Computed values

Q: What does HSE06 + spin-orbit coupling give for the ZnxCd1−xSe (x = 0.4375)/Zn0.125Cd0.25Mg0.625S0.875Se0.125 heterojunction (substrate: InP(001))?
A: The barrier height for electrons going from Zn0.4375Cd0.5625Se to Zn0.125Cd0.25Mg0.625S0.875Se0.125 is 0.696 eV, the barrier height for holes going from Zn0.4375Cd0.5625Se to Zn0.125Cd0.25Mg0.625S0.875Se0.125 is 0.815 eV, the calculated Eg(Zn0.4375Cd0.5625Se) is 1.68 eV and the calculated Eg(Zn0.125Cd0.25Mg0.625S0.875Se0.125) is 3.20 eV.

Task: estimate the r2SCAN+rVV10 result for alpha-RbN3 (space group I4/mcm).
Answer: net spin moment 0.00 Bohr magnetons per atom

Q: What does r2SCAN+rVV10 give for orthorhombic MgSiN2(100) deposited on hexagonal MoTe2(0001)?
A: The W_sep is 0.505 J m⁻², the shortest nearest-neighbor distance across the interface is 3.14 angstrom and the interfacial dipole is -0.0831 eV.

Q: What does r2SCAN+rVV10 give for the interface between Mo(110) and KCl(001) (rock salt type)?
A: The separation between the metal and substrate slabs is 2.91 angstrom.